With r2SCAN ΔSCF, we obtain for an In atom (with a share of the trapped electrons; neighbours O at 2.07, 2.22 and 2.26 Å; nearest metal In at 2.81 Å; 4.02 Å from the defect) at an O vacancy holding one H (charge -1; as H on metal; the missing O was bonded to 2 Ga and 1 Zn; nearest metals Ga at 1.8 Å, Zn at 2.0 Å, Ga at 2.8 Å, Zn at 3.1 Å and Zn at 3.6 Å) in low-density non-crystalline InGaZnO<sub>4</sub> (mass density 5.24 g/cm³) (remark: not checked against measurements; a learned potential made the glass; it may ionize in a larger cell; metals trap two of the electrons, and in HSE06 such forms are almost never as stable as charge +1; without the cell's charged background, about 0.2 eV higher per unit of positive charge) an In 3d binding energy relative to the average for indium in the defect-free film of -0.54 eV.